Formula, Symmetry, Case, Theory, Remark, Result
C₆CoCs₂LiN₆, No. 225, "point defect V_N⁰, 32-atom host supercell, chemical potentials taken from the elemental phases", r²SCAN, -, formation energy E_f 4.89 eV
MoTaW₂(1 1 0) surface, No. 216, 9.0 Å thick film, rev-vdW-DF2, doubtful, DOS within ~0.2 eV of E_F 0.686 states/eV per atom
Al₃In₃N₅P, No. 8, -, GGA-PBEsol, -, unit-cell parameter a 12.80 Å; b-axis lattice constant 3.407 Å; length of lattice vector c 8.206 Å
Co₂Ta, No. 227, "point defect Sc_Ta, 1 out of 8", PBEsol+DMFT, -, largest paramagnetic-state d-shell local moment at long times 0.243 μB; max. instantaneous d moment 1.476 μB